compound & case & functional & remark & electron affinity χ [eV] \\
\hline
BiSbTe$_3$ & sheet & DFT (PBE) & - & 4.41 \\
InS (indium monosulfide) & sheet & PW91 & - & 3.75 \\
BiTeI (bismuth telluroiodide) & sheet, +1% biaxial strain in its plane & r2SCAN meta-GGA & doubtful & 4.54 \\
Ge2PBr & sheet, -1% biaxial strain in its plane & HSE03 & - & 4.06 \\
PtSSe & sheet & DFT (PBE) & - & 4.35 \\
BSb (boron antimonide) & sheet, +1% biaxial strain in its plane & DFT (PBEsol) & - & 4.28 \\
ordered In$_{0.5}$Ga$_{0.5}$Se & sheet & HSE06@PBE & doubtful & 3.85 \\
SeTeW & sheet, +2% biaxial strain in its plane & DFT (PBE) & doubtful & 4.20 \\
VOBrI & sheet & DFT (PBE) & - & 5.01 \\
SSeSn & sheet & PBE+SOC & doubtful & 5.10 \\
LiO4Cl & sheet & PBE0@PBE & - & 0.87 \\
BiSbS3 & sheet, +1.6% biaxial strain in its plane & DFT-LDA & doubtful & 5.51 \\